First-principles data

According to PBEsol0, monoclinic Hg$_{6}$CdZnS$_{4}$Te$_{2}$Se$_{2}$ (space group Cm, #8) (remark: doubtful: it includes the strain energy of another functional's geometry) has a formation energy referenced to the Imm2 phases of CdHg$_{3}$S$_{2}$TeSe and ZnHg$_{3}$S$_{2}$TeSe of 1.795 meV/atom.